First-principles data

At the HISS+SOC level, beta-Ti$_{3}$Au shows a near-Fermi-level density of states (DOS, window half-width ≈ 0.2 eV) of 0.646 states/eV per atom.
At the DFT-PBEsol level, TiNbWCu (Pmmm, no. 47) shows a near-Fermi-level density of states (DOS, window half-width ≈ 0.2 eV) of 0.842 states/eV per atom, an average Fermi velocity of 3.761 10⁵ m/s, a G$_{Hill}$ of 70.77 GPa, a VRH-averaged elastic modulus E of 189.3 GPa, a ħω_p (directional average) of 5.228 eV and a ⟨ρλ⟩ (orientational average) of 8.207 10⁻¹⁶ Ω m².
At the hybrid DFT (HSE06) level, CaPtPb$_{2}$O$_{6}$ (Cmmm, no. 65) (ε_[100] = +4.5%, uniaxial) (remark: doubtful: the average over energy may be far from the value at the Fermi level itself, and can even change the other way) shows a near-Fermi-level density of states (DOS, window half-width ≈ 0.2 eV) of 0.074 states/eV per atom.
According to DFT (LDA), TiMo$_{2}$Pt (F-43m, no. 216) has a near-Fermi-level density of states (DOS, window half-width ≈ 0.2 eV) of 1.407 states/eV per atom and an average Fermi velocity of 2.455 10⁵ m/s.
At the OFR2 level, YNbSn (P4/nmm) shows a near-Fermi-level density of states (DOS, window half-width ≈ 0.2 eV) of 1.080 states/eV per atom.
At the MS0 level, Y$_{2}$IrAuC (P4/mmm, no. 123) shows a near-Fermi-level density of states (DOS, window half-width ≈ 0.2 eV) of 0.284 states/eV per atom.
At the optB88-vdW level, RuPt (P4/mmm) (+1.8% shear strain between [100] and [001]) shows a near-Fermi-level density of states (DOS, window half-width ≈ 0.2 eV) of 1.457 states/eV per atom, an average Fermi velocity of 4.511 10⁵ m/s, an energy difference ΔE with respect to the unstrained lattice of 2.932 meV atom⁻¹ and a tangential stress of 3.427 GPa.
According to DFT (LDA), Lu$_{2}$Mn$_{3}$NiGa$_{4}$ (C222, no. 21) (remark: not the ground state) has a near-Fermi-level density of states (DOS, window half-width ≈ 0.2 eV) of 0.820 states/eV per atom, a spin polarization near the Fermi level of -27.71 % and a largest local magnetic moment (spin contribution) of 2.382 Bohr magnetons.